MoSi$_{3}$C$_{4}$ (P3m1, trigonal)
functional: MACE-MPA-0 (machine-learned potential)
shear modulus (Hill average): 116.6 GPa
Young's modulus (Hill average): 290.4 GPa
elastic constant C11: 360.6 GPa
elastic constant C12: 99.86 GPa
elastic constant C13: 100.1 GPa
elastic constant C33: 388.4 GPa

MgHg$_{2}$S$_{3}$ (magnesium mercury sulfide) (Cc, monoclinic), ε_[010] = +2.4%, uniaxial
functional: HSE06
lattice constant a: 7.054 Å
lattice constant b: 12.65 Å
lattice constant c: 7.077 Å
density: 5.787 g/cm³
mean distance to the nearest neighbour: 2.495 Å
shortest distance from Hg to its first shell of neighbours: 2.564 Å

Lu$_{2}$Ti$_{2}$O$_{7}$ (lutetium titanium oxide) (C2/m, monoclinic), ε_[001] = +3%, uniaxial
functional: HSE06+BSE
remark: doubtful
binding energy of the lowest direct exciton: 1.103 eV
energy of the lowest bright exciton: 4.508 eV
refractive index at 589 nm with excitons: 2.082

In2GaN2As (P3m1), on the lattice of In2AlN2As
functional: r2SCAN
mean distance to the nearest neighbour: 2.135 Å
mean distance from the Ga site to its first shell of neighbours: 1.933 Å

MnGa$_{4}$ intermetallic (Im$\bar{3}$m, cubic), (111) plane strained biaxially by -1%
functional: rMS-RPBEl
net magnetic moment: 0.0 μB per atom

CsGaSe$_{2}$ (cesium gallium selenide) (C2, monoclinic)
functional: TASK
calculated band gap: 3.9 eV

InAl$_{3}$N$_{3}$As (R3m, rhombohedral), (0001) plane strained biaxially by +0.75%
functional: MACE-MPA-0 (machine-learned potential)
volume: 15 Å³ per atom

CaAgIn$_{5}$ intermetallic (P4/mmm, tetragonal)
functional: LDA
volume: 23 Å³ per atom